Simulation summary

According to MACE-MPA-0 (machine-learned potential), TiCu3Al in Cmcm has a bulk modulus of 137 GPa. At the GGA-PBEsol level, ordered Sn$_{0.75}$Si$_{0.25}$O$_2$ in C222 shows a bulk modulus of 168 GPa. At the r²SCAN level, FeCo$_2$Ga$_3$ in P4/mmm (remark: doubtful: it relaxed to a cell whose proportions differ from the given one's by over 8%) shows a bulk modulus of 126 GPa. At the EAM (force field) level, CoCuAl in P3m1 shows a bulk modulus of 88 GPa. According to MACE-MPA-0 (machine-learned potential), Ti2In3 in P4/m has a bulk modulus of 88 GPa. According to SevenNet-0 (machine-learned potential), Ag$_5$Pt$_5$Sn$_2$ in Pmmm has a bulk modulus of 120 GPa. At the PET-OMAD-S (machine-learned potential) level, Ir$_5$Au in P4/mmm shows a bulk modulus of 306 GPa. According to GGA-PBEsol, BaAu$_2$HfSe$_4$ in I222 has a bulk modulus of 33 GPa. At the MACE-MPA-0 (machine-learned potential) level, Pb$_2$MgSTeSe in Cm shows a bulk modulus of 35 GPa. According to GGA-PBEsol, SrMnAs in P4/nmm (under an applied pressure of 4.5 GPa) has a bulk modulus of 46 GPa. According to vdW-DF3-opt1, Ca$_2$Li$_2$STeF$_2$ in P4mm has a bulk modulus of 54 GPa. According to MACE-MPA-0 (machine-learned potential), Zr$_2$CoPtCu$_2$Ga$_2$ in P-4m2 (remark: doubtful: it relaxed to a cell whose proportions differ from the given one's by over 8%) has a bulk modulus of 154 GPa. At the PET-MAD-S 1.6 (machine-learned potential) level, ordered Hf$_{0.5}$Zr$_{0.5}$B in P4/mmm shows a bulk modulus of 158 GPa. According to PET-OMat-S (machine-learned potential), Zr$_2$CoNiSi$_2$ in C2/m has a bulk modulus of 158 GPa. According to MACE-MPA-0 (machine-learned potential), Pd$_3$Tl$_2$SeS in R3m has a bulk modulus of 36 GPa. At the r²SCAN level, Rh$_2$Al$_2$Sn in P-3m1 shows a bulk modulus of 158 GPa. According to PET-OMAD-S (machine-learned potential), AgAlTiSe4 in I-4 has a bulk modulus of 27 GPa. According to Stillinger-Weber (force field), ordered HgS$_{0.4}$Te$_{0.6}$ in I-4m2 has a bulk modulus of 50 GPa. According to r²SCAN, YRh$_2$GaSi in P4/nmm has a bulk modulus of 156 GPa. According to GGA-PBEsol, GdCoAl$_5$ in P4/mmm has a bulk modulus of 98 GPa. According to PET-OMat-S (machine-learned potential), Hf$_2$Ir$_2$Co$_2$InSn in P-4m2 has a bulk modulus of 169 GPa. According to r²SCAN, CrMn$_2$AlB$_4$ in Pmmm has a bulk modulus of 270 GPa. According to PET-MAD-S 1.6 (machine-learned potential), RbMgAgTe$_2$ in I-4m2 has a bulk modulus of 22 GPa. According to HSE, CrW$_3$C$_2$N$_2$ in P3m1 has a bulk modulus of 408 GPa.